At the HSE06 level, Mg_Ge in alpha-quartz germanium(IV) oxide (charge +2, spin 2, about C1 symmetry, nucleus: Ge with 4 O at 1.72 to 1.82 Å, 4.24 Å from the atom with the most spin) (remark: a lower, rearranged state exists; the ground state is unsure; the isotropic part lacks core polarization) shows a ⁷³Ge Fermi contact hyperfine interaction of 4.14 MHz and a ⁷³Ge dipolar hyperfine constant T (A∥ = a_iso + 2T) of 0.10 MHz. At the HSE06 ΔSCF on r2SCAN+rVV10 geometries level, a C atom (in a molecule with no bond to the surface; bonded to 3 H and C; one of 6 alike) of intact adsorbed Mo(NtBu)2(NMe2)2 on hydroxylated α-Al2O3(0001), with 15.3 bridging OH per nm² (coverage 0.73 per nm²) (remark: its lab check passed, but had no case like this) shows a C 1s binding energy (referenced to the vacuum level of the adsorbate-free surface, calibrated to one measured line) of 289.17 eV. According to r2SCAN ΔSCF on r2SCAN+rVV10 geometries, a surface Ga atom (bonded to 3 O, and to N of the adsorbate; level with the adsorbate-free surface's top heavy atom) beside reacted SiH3(NiPr2) (split into C6H16NSi (on Ga and O) and H (on Ga)) on adsorbate-free β-Ga2O3(010) (surface concentration Γ = 0.73 nm⁻²) (remark: its lab check passed, but had no case like this; the surface is metastable, as it has a lower form; its calibration, in a metal, may not carry over; other products may be lower) has a Ga 2p3/2 binding energy (referenced to the vacuum level of the adsorbate-free surface, calibrated to one measured line) of 1123.68 eV. According to DD-r2SCAN, Tc_Si in β-trisilicon tetranitride (spin magnetic moments of 3 and 2 μB in charge states -4 and -5, respectively) (remark: one charge is never the lowest (negative U); an unsure charge correction; such values missed their lab check) has a vertical emission energy for recombination of a conduction band electron with the defect in charge state -4 of 1.04 eV, a vertical optical ionization energy, electron to the conduction band, initial charge state -5 of 2.29 eV, a vertical PL energy, valence band hole captured by the defect at q = -5 of 4.66 eV and a vertical valence-band-to-defect transition energy, initial charge -4 of 5.92 eV.